Simulation summary

| Formula | Symmetry | Case | Theory | Remark | Result |
|---|---|---|---|---|---|
| Ga2AlN2P | Cm | Cd substitutional on Ga (site 2 of 4), 1 out of 8 | LDA | doubtful: it includes the strain energy of another functional's geometry | substitutional energy 1.22 eV |
| GaAlN2 | P3m1 | (11-20) surface, 9.4 Å film | LDA | - | E_vac − E_CBM 3.66 eV |